First-principles data

r2SCAN predicts that Nb at the Σ3 (112)[1-10] symmetric tilt grain boundary in fcc Rh (substituting for Rh 0.5 Å from the boundary plane, one solute atom per 0.71 nm²) (remark: this method missed its lab check) has a segregation energy ΔE_seg from a bulk Rh substitutional site (negative if bound) of 0.15 eV.
r2SCAN gives Pd at the Rh(111)/TiN(111) coincidence interface with Ti-terminated TiN (substituting on the most open Rh site, one solute atom per 1.00 nm², matched at 16:13 surface cells, rotated by 13.9°, TiN strained by -0.4% and -0.4%) (remark: not checked against measurements; an idealized interface, with no sites tried inside the TiN) a segregation energy ΔE_seg from a bulk Rh substitutional site (negative if bound) of -0.13 eV.